Computed values

Zn5Pt2Ir (I4/mmm) | DFT-r2SCAN | optical dielectric constant (real part, 633 nm) -7.9 | ε″(633 nm) 15
NiCsS (C2/m) | r2SCAN+rVV10 | optical dielectric constant (real part, 633 nm) 4.2 | ε″(633 nm) 1.0